Calculated properties

1. O at the Σ11 (332)[1-10] STGB in bcc Mo, substituting for Mo 0.8 Å from the boundary plane, one solute atom per 0.93 nm²: r2SCAN (remark: this method missed its lab check; the solute relaxes over 1 Å off that site) solute trapping energy relative to an interstitial site in bulk Mo, negative if trapped -1.27 eV
2. carbon at the coincidence-lattice interface of molybdenum (110) with the oxygen-terminated (0001) face of α-quartz SiO2, most stable interstitial site, one solute atom per 1.19 nm², matched at 17:6 surface cells, rotated by 4.7°, SiO2 strained by -0.9% and -4.3%: r2SCAN (remark: not checked against measurements; an idealized interface, with no sites tried inside the SiO2; the partner has distorted) solute trapping energy relative to an interstitial site in bulk Mo, negative if trapped -1.31 eV
3. O at the coincidence interface of Mo(110) with N-terminated WC-type TaN(0001), one solute atom per 1.05 nm², matched at 15:14 surface cells, rotated by 0.4°, TaN strained by 1.4% and -0.7%: PBEsol (remark: not checked against measurements; an idealized interface, with no sites tried inside the TaN) energy change on moving the solute from an interstitial site in bulk Mo to the most stable segregation site -2.19 eV
4. hydrogen segregated at the Mo(110)∥N-terminated wz-AlN(000-1) coincidence interface, one solute atom per 0.84 nm², matched at 6:5 surface cells, rotated by 19.5°, AlN strained by 1.4% and -0.6%: PBEsol (remark: not checked against measurements; an idealized interface, with no sites tried inside the AlN) energy change on moving the solute from an interstitial site in bulk Mo to the most stable segregation site -0.54 eV
5. interfacial C at coincident Mo(110)/TiN(001), most stable interstitial site, one solute atom per 0.84 nm², matched at 12:10 surface cells, rotated by 26.2°, TiN strained by -1.9% and -4.1%: r2SCAN (remark: not checked against measurements; an idealized interface, with no sites tried inside the TiN) solute trapping energy relative to an interstitial site in bulk Mo, negative if trapped -2.68 eV
6. boron at the coincidence-lattice interface of molybdenum (110) with the (0001) face of β-phase Si3N4, one solute atom per 1.05 nm², matched at 15:2 surface cells, rotated by 19.5°, Si3N4 strained by 3.6% and 1.5%: r2SCAN (remark: not checked against measurements; an idealized interface, with no sites tried inside the Si3N4) energy change on moving the solute from an interstitial site in bulk Mo to the most stable segregation site -1.54 eV
7. C segregated to the coincidence interface between Mo(110) and Si-terminated 3C-SiC(111), one solute atom per 0.84 nm², matched at 6:5 surface cells, rotated by 19.5°, SiC strained by 2.3% and 0.2%: r2SCAN (remark: not checked against measurements; an idealized interface, with no sites tried inside the SiC) energy change on moving the solute from an interstitial site in bulk Mo to the most stable segregation site -1.55 eV
8. C atom at the Mo/Ta coincidence interface with Mo(110) ∥ bcc Ta(110), one solute atom per 0.63 nm², matched at 9:8 surface cells, rotated by 19.5°, Ta strained by 1.1% and 1.1%: RPBE (remark: not checked against measurements; an idealized interface, with no sites tried inside the Ta; an atom of the conductor has entered the other material) energy change on moving the solute from an interstitial site in bulk Mo to the most stable segregation site -1.15 eV